Simulation summary

| Compound | System | Functional | Remark | Initial-state ΔBE(In 1s) vs. the In mean in the defect-free film [eV] | ΔE_B(In 1s, initial state) with respect to the same site in the defect-free cell [eV] |
|---|---|---|---|---|---|
| amorphous In-Zn mixed oxide with a molar In-to-Zn ratio of 2:1 | In atom (bonded to 5 O and 1 H; to 6 O without the defect; 1.94 Å from the defect) at an O vacancy holding two H (charge +2; as one H on metal and a hydroxyl; the missing O was bonded to 4 In; nearest metals In at 1.9 Å, In at 2.0 Å, In at 2.4 Å, In at 2.6 Å and In at 3.3 Å) | r2SCAN | not checked against measurements; a learned potential made the glass; includes a lasting rearrangement of the glass; without the cell's charged background, about 0.2 eV higher per unit of positive charge; with the core hole its sign may differ | 0.03 | 0.79 |
| amorphous In-Ga mixed oxide with a molar In-to-Ga ratio of 1:1 | In atom (neighbours O at 2.08, 2.08, 2.10, 2.14 and 2.28 Å; nearest metal In at 3.03 Å; 2.28 Å from the defect) at an O vacancy (charge +2; the missing O was bonded to 1 In and 2 Ga; nearest metals Ga at 2.1 Å, In at 2.3 Å, Ga at 2.4 Å, Ga at 3.0 Å and In at 3.5 Å) | r2SCAN | not checked against measurements; a learned potential made the glass; without the cell's charged background, about 0.2 eV higher per unit of positive charge; with the core hole its sign may differ | 0.33 | 0.48 |
| amorphous In2O3 | In atom (bonded to 6 O; 3.77 Å from the defect) at interstitial H (charge +1; as a hydroxyl; nearest metals In at 2.5 Å, In at 2.6 Å, In at 2.7 Å, In at 2.8 Å and In at 3.0 Å) | r2SCAN | not checked against measurements; a learned potential made the glass; without the cell's charged background, about 0.2 eV higher per unit of positive charge; with the core hole its sign may differ | -0.18 | 0.01 |
| amorphous In-Ga-Zn oxide (In:Ga:Zn = 10:1:1) | In atom (bonded to 6 O; 3.92 Å from the defect) at interstitial H (charge -1; as H on metal; nearest metals Zn at 1.9 Å, Ga at 2.0 Å, In at 2.1 Å, In at 3.1 Å and In at 3.1 Å) | r2SCAN | not checked against measurements; a learned potential made the glass; usually not the lowest form at this charge; without the cell's charged background, about 0.2 eV higher per unit of positive charge; with the core hole its sign may differ | 0.14 | -0.05 |
| amorphous In-Ga-Zn-O (In:Ga:Zn = 4:1:1) | In atom (bonded to 6 O; 3.58 Å from the defect) at an O vacancy (charge +2; the missing O was bonded to 3 In and 1 Ga; nearest metals Ga at 2.3 Å, In at 2.6 Å, In at 2.6 Å, In at 2.6 Å and Zn at 2.7 Å) | r2SCAN | not checked against measurements; a learned potential made the glass; without the cell's charged background, about 0.2 eV higher per unit of positive charge; with the core hole its sign may differ | 0.00 | 0.34 |
| amorphous In-Ga-Zn-O (In:Ga:Zn = 2:1:3) | In atom (bonded to 5 O; 3.01 Å from the defect) at interstitial H (charge -1; as H on metal; nearest metals In at 1.9 Å, In at 2.0 Å, In at 3.0 Å, Zn at 3.5 Å and Zn at 3.6 Å) | r2SCAN | not checked against measurements; a learned potential made the glass; usually not the lowest form at this charge; includes a lasting rearrangement of the glass; without the cell's charged background, about 0.2 eV higher per unit of positive charge; with the core hole its sign may differ | 0.29 | 0.05 |
| amorphous In-Ga-Zn-O (In:Ga:Zn = 3:1:1) | In atom (bonded to 5 O; to 6 O without the defect; 2.50 Å from the defect) at an O vacancy (charge +2; the missing O was bonded to 2 In and 2 Zn; nearest metals Zn at 2.2 Å, In at 2.5 Å, Zn at 2.6 Å, In at 2.7 Å and Zn at 3.6 Å) | r2SCAN | not checked against measurements; a learned potential made the glass; without the cell's charged background, about 0.2 eV higher per unit of positive charge; with the core hole its sign may differ | 0.44 | 0.58 |
| amorphous In-Zn oxide (In:Zn = 1:5) | In atom (bonded to 5 O; 3.34 Å from the defect) at an O vacancy (charge +2; the missing O was bonded to 1 In and 3 Zn; nearest metals Zn at 1.7 Å, Zn at 1.9 Å, Zn at 2.5 Å, In at 2.7 Å and Zn at 3.3 Å) | r2SCAN | not checked against measurements; a learned potential made the glass; includes a lasting rearrangement of the glass; without the cell's charged background, about 0.2 eV higher per unit of positive charge; with the core hole its sign may differ | 0.06 | 0.10 |
| amorphous In-Ga oxide (In:Ga = 1:2) | In atom (bonded to 5 O; 3.82 Å from the defect) at an O vacancy holding one H (charge +1; as H on metal; the missing O was bonded to 2 In and 1 Ga; nearest metals Ga at 1.7 Å, In at 2.1 Å, In at 2.3 Å, Ga at 3.4 Å and Ga at 3.5 Å) | r2SCAN | not checked against measurements; a learned potential made the glass; without the cell's charged background, about 0.2 eV higher per unit of positive charge; with the core hole its sign may differ | 0.42 | 0.03 |
| amorphous In-Zn mixed oxide with a molar In-to-Zn ratio of 5:1 | In atom (bonded to 5 O; 2.47 Å from the defect) at interstitial H (charge -1; as H on metal; nearest metals In at 1.7 Å, In at 2.5 Å, In at 3.1 Å, In at 3.3 Å and In at 3.4 Å) | r2SCAN | not checked against measurements; a learned potential made the glass; usually not the lowest form at this charge; includes a lasting rearrangement of the glass; without the cell's charged background, about 0.2 eV higher per unit of positive charge; with the core hole its sign may differ | 0.28 | 0.40 |
| amorphous In-Ga-Zn-O (In:Ga:Zn = 3:2:1) | In atom (bonded to 6 O; 3.84 Å from the defect) at an O vacancy holding two H (charge 0; as two H on metals; the missing O was bonded to 1 In, 1 Ga and 1 Zn; nearest metals Ga at 1.8 Å, Zn at 1.9 Å, In at 2.2 Å, Ga at 3.2 Å and Ga at 3.5 Å) | r2SCAN | not checked against measurements; a learned potential made the glass; with the core hole its sign may differ | -0.01 | -0.03 |